Computed values

* 4H-silicon carbide, Fe in an interstitial position (Fe_{i}), 4H, q = +1, S = 3/2, approx. C_3v: PBEsol on HSE06 geometries net spin on all the C atoms 0.48 electrons, net spin on all the Fe atoms 2.26 electrons, net spin on all the Si atoms 0.26 electrons